Computed values

Crystal	Symmetry	System	Functional	Remark	Result
the reaction SiH2I2* → SiH2I* + I* on Ni/Si-terminated NiSi(111) precovered with 8.6 CO per nm²	-	1.16 nm² cell	optB88-vdW//rev-vdW-DF2	the same calculation in rev-vdW-DF2 missed its lab check on clean surfaces' barriers; the surface itself rearranges; the layer rearranges into a higher form than its reference, and a lower one may exist	reverse activation barrier from the separately adsorbed products 2.43 eV
tetragonal Ge1 Si3	P-4m2	Ni(i), ordered alloy	DD-RSH-CAM	a lower state may be missing; less sure for a partly filled d or f shell; this method missed its lab check	transition level below conduction band (+1/0) 0.02 eV
Hf(CH3NCH2)(N(CH3)2)3 adsorbed on Si-terminated HfSi(210) (axes b < c < a)	-	-	optB88-vdW//rev-vdW-DF2	the same calculation in rev-vdW-DF2 missed its lab check	formation energy (against Hf(s), CH4(g), NH3(g) and H2(g)) 2.56 eV
monoclinic ZrO2	P21/c	N(O), O site with 3 Zr ligands, mean bond length 2.09 Å, net spin moment 1 μB when the charge is +4 and 0 μB when it is +3, metastable geometry at charge +4	HISS	it has rearranged away from the named sites; one charge is never the lowest (negative U); the spin is unsure; such values missed their lab check	vertical emission energy if radiative (electron capture at charge +4) 2.74 eV; vertical photoionization energy (electron release from charge +3) 5.63 eV
vacuum-separated HfO2 (111) slab containing 2 cation planes and constructed from the non-centrosymmetric orthorhombic structure (space group Pca2_1)	-	c-axis polarization, substitution of 2 F for one O on both sides of the slab (4 per side, cell area 45 Å²)	one-shot HSE06 on r2SCAN+rVV10 orbitals and geometries	not checked against measurements; it may have no barrier to the lower form; only metastable; the k-mesh can miss a band edge	ionisation energy (polarization's positive face) 10.32 eV; ionisation energy (polarization's negative face) 10.73 eV; electron affinity (polarization's positive face) 4.03 eV; electron affinity (polarization's negative face) 4.44 eV; calculated band gap (counting any surface states) 6.3 eV
Mg1 O1	-	B(Mg)–Na(Mg) center, charge -1, Cs symmetry, local vibrational mode: the highest of 3	HSE06 at r2SCAN's lattice	its lab check passed, but had no case like this	harmonic wavenumber 829 cm-1
bare Ti(0001) surface	-	ordered monolayer of the amine C18H39N (R-NH2 → RNH2*, R = octadecyl)	rev-vdW-DF2	this kind of calculation missed its lab check; r2SCAN+rVV10's magnetism here may be an artefact; at one density or more, without spin, though the layer may be magnetic	packing density with the lowest energy per molecule (out of 3.85, 4.49 and 5.39) 3.85 molecules/nm²
pre-reactive complex for the oxidative addition reaction IrCl3 + CH3CH2I → Ir(C2H5)Cl3I in the gas phase	-	triplet electronic state	r2SCAN-D4//ωB97X-D3(BJ)	not checked against measurements; strong spin-orbit coupling is left out	enthalpy at 298 K relative to the separated reactants -106.0 kJ/mol
amorphous phase of In-Ga-Zn-O with 2:3:1 cation stoichiometry	-	O atom (bonded to 2 Ga and 1 Zn; 2.47 Å from the defect) at interstitial H (charge -1; as a hydroxyl; nearest metals Ga at 2.5 Å, In at 2.7 Å, Ga at 2.9 Å, In at 2.9 Å and Ga at 3.1 Å)	LAK on r2SCAN geometries	such values missed their lab check; a learned potential made the glass; metals trap two of the electrons, and in HSE06 such forms are almost never as stable as charge +1	quadrupole coupling C_Q of ¹⁷O 4.52 MHz
Pt(MeCp)Me3 adsorbed on amorphous InGaZnO4 with 6.9 OH per nm²	-	coverage 0.86 per nm², intact	rev-vdW-DF2//r2SCAN+rVV10	not checked against measurements; partly dissociated, with a bond stretched by over 18%; one small patch, and a learned potential made the glass; the surface is metastable, as it has a lower form; a bond of the surface opens	adsorption energy (negative if bound) -0.71 eV
α-cristobalite SiO2(101) with 4.9 single silanols per nm²	-	band of the antisymmetric deformation of CH3 bonded to C (2 modes per cell) at the reacting site after the step O-MoCl4* + AlEt3 → O-MoEtCl3* + AlEt2Cl (earlier: MoCl5 binds at O-H and loses Cl as HCl), 1.6 nm² cell	PBEsol	not checked against measurements; another conformer than in r2SCAN+rVV10; the product may have lower forms	infrared intensity (per cell, field normal to the surface) 2.4 km/mol
diamond cubic Si	Fd-3m	Bi on Si's site next to Te on Si's site, net spin 0 μB at charge +1 and 1 μB at charge 0	HISS	it has rearranged away from the named sites; depends on the cell's size; such barriers missed their lab check, and real ones can be far lower	Marcus capture barrier (electron capture at charge +1) 0.01 eV
TiCl4 adsorbed on the CH3CH(CH2)CH3-precovered Al-terminated Al3Ti(110) surface (3.6 CH3CH(CH2)CH3/nm²)	-	1.4 nm² of surface per periodic cell	r2SCAN+rVV10//rev-vdW-DF2	the same calculation in rev-vdW-DF2 missed its lab check on clean surfaces; it binds differently on the clean surface	change in adsorption energy from the clean surface (positive if weaker) 1.88 eV
Se1 Zn1	-	Ag(Zn), q = -1	r2SCAN	-	Bader charge of Se (mean over 4 atoms 2.6 Å from the defect's centre) -0.76 e; Bader charge of Zn (mean over 11 atoms 4.0 Å from the defect's centre) 0.80 e
β-Si3N4(0001) with 6.0 NH2 and 6.0 NH per nm²	-	band of the rock of NH2 bonded to Hf (one mode per cell) at the reacting site before the step N-H* + N-Hf(NH2)3* → (N)2Hf(NH2)2* + NH3 (earlier: HfCl4 binds at N-H and loses Cl as HCl, then NH3 replaces the grafted group's Cl with NH2, releasing HCl (three times)), 1.5 nm² cell	r2SCAN+rVV10	such values missed their lab check in r2SCAN+rVV10; less sure, as it couples to atoms that were held	harmonic wavenumber 630 cm-1
4H-SiC	-	Cl(C)–v(C) center, 4H polytype, +2 charge state, C1 symmetry	RPBE at r2SCAN's lattice	-	mean distance from Cl to 3 Si neighbours (for the defect's Cl) 2.262 Å
amorphous gallium-zinc oxide (5:1 Ga:Zn)	-	Ga atom (neighbours O at 1.83, 1.83, 1.86 and 1.88 Å; nearest metal Ga at 3.14 Å; 4.22 Å from the defect) at an O vacancy (charge +1; the missing O was bonded to 3 Ga; nearest metals Ga at 1.9 Å, Ga at 2.1 Å, Ga at 2.9 Å, Ga at 3.0 Å and Zn at 3.5 Å)	LAK on r2SCAN geometries	a learned potential made the glass; this form is never the stable one in HSE06	net s spin on the atom (in its PAW sphere) 0.002 electrons; net p spin on the atom (in its PAW sphere) 0.003 electrons; net d spin on the atom (in its PAW sphere) 0.001 electrons
Ag	Fm-3m	interstitial H next to a vacancy of Ag	PBEsol	not checked against measurements	formation energy relative to that of H's most stable site 0.83 eV
gas-phase dissociation In(NH2)(NHtBu)2⁺ → In(NHtBu)2⁺ + NH2	-	-	ωB97M-V//ωB97X-D3(BJ)	not checked against measurements	dissociation energy at 0 K 1.70 eV
amorphous phase of In-Ga-Zn-O with 1:3:2 cation stoichiometry	-	O atom (bonded to 1 Ga and 2 Zn; 3.90 Å from the defect) at an O vacancy (charge +2; the missing O was bonded to 2 Ga and 1 Zn; nearest metals Ga at 1.9 Å, Zn at 2.6 Å, Ga at 2.6 Å, Ga at 3.3 Å and Zn at 3.4 Å)	HSE06 on r2SCAN geometries	such values missed their lab check; a learned potential made the glass	quadrupole coupling C_Q of ¹⁷O -3.02 MHz
glassy La2Si2O7	-	reaction Si-O + NH3 → Si-NH2 + H-O of one molecule with one Si-O bond, averaged over 2 representative bonds	r2SCAN+rVV10	barely checked against measurements; a learned potential made the glass; probably about 0.2 eV too low, to judge by coupled cluster on molecules; the search is unsure in glasses with a metal; at some sites the attacked bond doesn't fully break; a higher saddle may lie on the way; at some sites it includes a lasting rearrangement of the glass	transition-state energy (relative to the free gas and the empty glass) 2.09 eV
HfS2:Ta (space group P-3m1) with Ta substituting 11.1% of Hf, [Ta_Hf] = 1.7×10²¹ cm⁻³	-	non-SOC calculation, bulk layered phase, ordered array of charge-neutral dopants, undoped lattice constants from r2SCAN+rVV10	HSE06 on r2SCAN+rVV10 geometries	not checked against measurements	calculated band gap of the undoped host 1.851 eV
reaction BH3* → BH2* + H* on Rh(211) precovered with 1.7 hfac per nm²	-	1.78 nm² cell, hfac: hexafluoroacetylacetonate	rev-vdW-DF2	this method missed its lab check on clean surfaces' barriers; the layer has a lower arrangement that the search missed; the search may have missed a lower arrangement of the layer; the clean surface's cell may differ in width	energy of the transition state less that on the clean surface, both relative to the gas 0.09 eV
reaction Al(N(CH3)2)2Cl* → Al(N(CH3)2)Cl* + N(CH3)2* on Al-terminated D023-ZrAl3(110)	-	-	RPBE//rev-vdW-DF2	-	activation barrier from the adsorbed reactant 0.62 eV; energy of the transition state relative to the gas-phase reactant -0.88 eV